Compound & Symmetry & System & Functional & Remark & Ionization potential [eV] \\
\hline
Cu₂ZnSiS₃Se (010) surface & Cm & 3.7 Å film & r2SCAN+D3(BJ) & - & 5.8 \\
ordered Cd₀.₅Hg₀.₅Te (001) surface & Pnma & 12.1 Å film & HSE06 hybrid DFT & - & 5.1 \\
YTaO₄ (110) surface & Pmn2₁ & 9.7 Å film & r2SCAN meta-GGA & doubtful: the cells may differ in a second way, such as a distortion that only some of them made, so their differences needn't come from the stated change & 5.9 \\
MgCd₂S₂Se (100) surface & Imm2 & 8.3 Å film & HISS & - & 7.1 \\
Cu2ZrS3 & C2/m & (001) surface, 12.8 Å film & BEEF-vdW & - & 5.0 \\
Cs₂OsO₂Cl₄ (100) surface & I4/mmm & 3.6 Å film & HISS & - & 7.5 \\
SrCaNF (112̄0) surface & R3m & 10.8 Å film & r2SCAN-L & - & 2.6 \\
YWN₃ (010) surface & Ama2 & 14.5 Å film & DFT (PBEsol) & - & 4.8 \\